DFT results

crystal & space group & case & method & result & lab value \\
\hline
Ti3Al & P63/mmc & - & r²SCAN & lattice parameter along the a axis 5.748 Å; c-axis length 4.630 Å; D_calc 4.276 g/cm^3; mean nearest-neighbour distance 2.817 Å; shortest interatomic distance involving Al 2.828 Å & a = 5.73 Å (Ni3Sn type), density = 4.2 g/cm³ \\
Al₃In₂N₅ & No. 160 & (0001) plane strained biaxially by +1% & r²SCAN & lattice parameter along the a axis 3.289 Å; c-axis length 40.32 Å; D_calc 5.020 g/cm^3; mean nearest-neighbour distance 1.935 Å; distance from indium to the closest atom in its first coordination shell 2.096 Å; longest In bond length in the first coordination shell 2.182 Å & - \\